When Nb2MnFe3 (P63/mmc) is calculated with r²SCAN, the formation energy is -0.03 eV per atom.

When ZrSr7N6 (No. 60) is calculated with r²SCAN, the formation energy is -0.94 eV per atom.

When Cr2Fe5 (I4/mmm) is calculated with r²SCAN, the formation energy is 0.08 eV per atom.

We ran r²SCAN on Y3Ge3Si2 (No. 189) and found that its formation energy is -0.75 eV per atom.

When Ga5Zn3Sr2 (No. 115) is calculated with r²SCAN, the formation energy is -0.41 eV per atom.

When ordered Hf0.5Zr0.5P (No. 187) is calculated with r²SCAN, the formation energy is -1.50 eV per atom.

We ran r²SCAN on Ga4Cu3CoY2 (No. 115) and found that its formation energy is -0.46 eV per atom.

When SnUS4 (No. 12) is calculated with r2SCAN+rVV10, the formation energy is -0.94 eV per atom.

When Cr2Mo3V7 (No. 139) is calculated with r²SCAN, the formation energy is -0.04 eV per atom.

When AlCo6Ge (No. 123) is calculated with r²SCAN, the formation energy is -0.05 eV per atom.

We ran r2SCAN+U on Mn4O3F5 (No. 44) and found that its formation energy is -2.49 eV per atom.

When C18H28FeN14O2Se2 (No. 2) is calculated with r2SCAN+rVV10, the formation energy is -0.12 eV per atom.

We ran r2SCAN+rVV10 on ordered K1.5Li0.5NpSe3 (No. 12) and found that its formation energy is -1.61 eV per atom.

When Zn2Pt2Zr (No. 139) is calculated with r²SCAN, the formation energy is -0.74 eV per atom.

When IrEuSi3 (No. 107) is calculated with r²SCAN, the formation energy is -0.77 eV per atom.

When Au2LaSr (No. 123) is calculated with r²SCAN, the formation energy is -0.82 eV per atom.

When AmCuRa2O6 (No. 139) is calculated with r2SCAN+U, the formation energy is -2.37 eV per atom.

When MgY5 (No. 123) is calculated with r²SCAN, the formation energy is 0.00 eV per atom.

We ran r²SCAN on Pb2HgMg6 (No. 189) and found that its formation energy is -0.16 eV per atom.

When MgPmNaBr6 (No. 163) is calculated with r2SCAN+rVV10, the formation energy is -1.90 eV per atom.

When Ni4Zr3Ge2Si2 (No. 71) is calculated with r²SCAN, the formation energy is -0.86 eV per atom.

When Tm5Si3C (P63/mcm) is calculated with r²SCAN, the formation energy is -0.76 eV per atom.

We ran r²SCAN on Mn2Co3Si (Cmmm) and found that its formation energy is -0.33 eV per atom.

When BiRh4Sb12 (No. 204) is calculated with r²SCAN, the formation energy is -0.33 eV per atom.